1. URuB4 [Cmmm], (010) surface, 4.7 Å film: LDA+SOC near-Fermi-level density of states (DOS, window half-width ≈ 0.2 eV) 1.132 states/eV per atom
2. (11-20) InCuSc surface [P6<sub>3</sub>/mmc, #194], 9.0 Å slab: DFT-r2SCAN near-Fermi-level density of states (DOS, window half-width ≈ 0.2 eV) 0.774 states/eV per atom
3. URh2Ge2 [P4/nmm]: rVV10 (remark: not the ground state) near-Fermi-level density of states (DOS, window half-width ≈ 0.2 eV) 1.488 states/eV per atom, degree of spin polarisation around E<sub>F</sub> 61.19 %, largest local spin magnetic moment μ<sub>spin</sub> 2.017 μ_B
4. CoSc<sub>2</sub>Mg [P4/mmm, #123]: DFT-HSE06 near-Fermi-level density of states (DOS, window half-width ≈ 0.2 eV) 0.252 states/eV per atom, degree of spin polarisation around E<sub>F</sub> 83.98 %, largest local spin magnetic moment μ<sub>spin</sub> 1.615 μ_B
5. (001) InPd<sub>7</sub>Sb<sub>2</sub>As<sub>2</sub> surface [C2/m, #12], 15.1 Å slab: DFT-PBEsol (remark: doubtful) near-Fermi-level density of states (DOS, window half-width ≈ 0.2 eV) 0.431 states/eV per atom
6. (110) MnMoNbTa surface [P4mm, #99], 6.6 Å slab: DFT-r2SCAN (remark: doubtful: the cells may be in different spin or electronic states, so their differences needn't come from the stated change) near-Fermi-level density of states (DOS, window half-width ≈ 0.2 eV) 0.810 states/eV per atom
7. (110) TmMg surface [Pm-3m, #221], 5.4 Å slab: DFT-PBEsol near-Fermi-level density of states (DOS, window half-width ≈ 0.2 eV) 5.027 states/eV per atom, degree of spin polarisation around E<sub>F</sub> -86.63 %, largest local spin magnetic moment μ<sub>spin</sub> 1.208 μ_B
8. Ir<sub>2</sub>HfSc<sub>2</sub> [P-3m1, #164]: DFT-HSE06 near-Fermi-level density of states (DOS, window half-width ≈ 0.2 eV) 0.485 states/eV per atom
9. ordered TiIn<sub>0.5</sub>Ga<sub>0.5</sub> [P4/mmm, #123]: DFT-r2SCAN near-Fermi-level density of states (DOS, window half-width ≈ 0.2 eV) 0.676 states/eV per atom, average v<sub>F</sub> 3.557 10⁵ m/s
10. TaIrSi [Pnma], (110) surface, 8.1 Å film: DFT-PBEsol near-Fermi-level density of states (DOS, window half-width ≈ 0.2 eV) 0.663 states/eV per atom
11. Co<sub>4</sub>YBaP<sub>4</sub> [P4/mmm, #123]: TASK near-Fermi-level density of states (DOS, window half-width ≈ 0.2 eV) 0.703 states/eV per atom
12. NbPt6Ni2 [C2/m], (100) surface, 11.0 Å film: DFT-HSE06 near-Fermi-level density of states (DOS, window half-width ≈ 0.2 eV) 0.520 states/eV per atom